| Compound | Space group | Theory | Result |
|---|---|---|---|
| NdBr2Cl | Pm | at 0 K, r2SCAN+rVV10 | largest clamped Pockels coefficient r 0.91 pm/V; clamped n³r in the best direction 7.5 pm/V; clamped n³r over the permittivity along the field in the best direction 0.93 pm/V |
| InAl2N3 | Cmc21 | at 0 K, r2SCAN | largest clamped Pockels coefficient r 2.13 pm/V; largest clamped n³r over the permittivity along the field 2.28 pm/V; clamped n³r in the best direction 25.2 pm/V |
| stannite-type Cu₂CdSiTe₄ | - | at 0 K, r2SCAN+rVV10 | largest clamped Pockels coefficient r 7.41 pm/V; largest clamped n³r 262.1 pm/V; clamped n³r over the permittivity along the field in the best direction 20.89 pm/V |
| Ba2 S3 | I4₁md | at 0 K, r2SCAN+rVV10 | largest clamped Pockels coefficient r 4.88 pm/V; largest clamped n³r 50.2 pm/V; clamped n³r over the permittivity along the field in the best direction 5.054 pm/V |
| Cu2CdSiSe4 | Pmn21 | at 0 K, r2SCAN+rVV10 | largest clamped Pockels coefficient r 2.23 pm/V; clamped n³r in the best direction 53.9 pm/V; largest clamped n³r over the permittivity along the field 5.05 pm/V |
| H1 P1 S2 | Pna2₁ | at 0 K, r2SCAN | largest clamped Pockels coefficient r 2.18 pm/V; largest clamped n³r over the permittivity along the field 4.13 pm/V; clamped n³r in the best direction 17.8 pm/V |
| Ge2 La3 O14 Sb1 Zn3 | P3 | at 0 K, r2SCAN | largest clamped Pockels coefficient r 3.88 pm/V; largest clamped n³r over the permittivity along the field 1.88 pm/V; clamped n³r in the best direction 28.09 pm/V |
| ordered inverse spinel zinc orthotitanate | - | at 0 K, r2SCAN | largest clamped Pockels coefficient r 0.29 pm/V; largest clamped n³r over the permittivity along the field 0.16 pm/V; clamped n³r in the best direction 3.1 pm/V |